Calculated properties

Compound  Symmetry  Functional  Plasma frequency [eV]  Fermi-surface rms of the electron group velocity [×10⁶ m/s]  Electronic density of states N(EF) for both spin directions [per eV per atom]  EPC constant λ  Transport electron-phonon coupling constant  λtr-weighted median phonon energy [meV]
Mg2PdIn  P4/mmm, no. 123  r²SCAN  7.1  1.22  0.25  0.26  0.28  11